DFT results

a Si dangling bond (backed by two Si and one O) with added NH2 near the interface of La-doped HfO2/SiO2 on Si(001), 0.4 Å into the Si from interface 4, the lower (001) face of Si against SiO2 by HISS (remark: one site in one model; the site was built around H, so may be tight; a lower structure may be missing; its depth differs with its charge; not checked against measurements) => passivation reaction energy (negative = exothermic) with N2 and H2 molecules as reservoirs, E_F at mid-gap of Si -3.11 eV, energy of passivation by NH3 with elimination of 1/2 H2 (E_F midway between the Si VBM and CBM, negative if exothermic) -1.88 eV
V_O–NH complex near the m-HfO2(001)/a-SiO2 interface, d = 0.2 Å from interface 1 into m-HfO2 by DFT (r2SCAN) (remark: one site in one model; the defect moves or rebonds away from this site; not checked against measurements) => passivation reaction energy (negative if exothermic) exchanging atoms with N2 molecules and H2 molecules (Fermi level at mid-gap of monoclinic HfO2) -1.17 eV, passivation reaction energy (negative if exothermic) from NH3, releasing H2 (Fermi level at mid-gap of monoclinic HfO2) -0.18 eV